DFT results

Formula & Symmetry & Case & Method & Remark & Result \\
\hline
tetragonal Pu$_2$InGe & P4/mmm, no. 123 & - & r2SCAN meta-GGA & not the ground state & DOS within ~0.4 eV of E$_F$ 1.447 states/eV per atom; maximum spin magnetic moment on a single atom 5.336 Bohr magnetons \\
cubic ScZrP$_2$ & Fd$\bar{3}$m, no. 227 & - & AM05 & - & DOS within ~0.4 eV of E$_F$ 0.365 states/eV per atom \\
Ge5Te6 & R-3m & +1% biaxial strain in the (0001) plane & r2SCAN+rVV10 & - & DOS within ~0.4 eV of E$_F$ 0.462 states/eV per atom; strain energy E$_s$ 1.372 meV per atom; direction-averaged in-plane stress σ$_{ip}$ (positive for tension) 0.734 GPa \\
trigonal B$_6$P$_3$NSb$_2$ & P3m1, no. 156 & - & LAK & - & DOS within ~0.4 eV of E$_F$ 0.069 states/eV per atom \\
monoclinic Ir$_2$Tl$_5$ & C2/c, no. 15 & - & HSE06 hybrid DFT & - & DOS within ~0.4 eV of E$_F$ 0.404 states/eV per atom \\
orthorhombic BaMg$_6$Li$_2$Au$_2$ & Amm2, no. 38 & - & GGA-PBEsol & - & DOS within ~0.4 eV of E$_F$ 0.553 states/eV per atom \\
tetragonal Ag$_2$PdAuSn$_2$ & P4/nmm, no. 129 & same cell size and shape as Cu$_2$PdAuSn$_2$ & GGA-PBEsol & - & DOS within ~0.4 eV of E$_F$ 0.298 states/eV per atom \\
tetragonal Cr$_5$B$_3$ & I4/mcm, no. 140 & biaxially strained by -0.75% in the (001) plane & r2SCAN meta-GGA & - & DOS within ~0.4 eV of E$_F$ 0.743 states/eV per atom; strain energy E$_s$ 2.078 meV per atom; direction-averaged in-plane stress σ$_{ip}$ (positive for tension) -4.909 GPa \\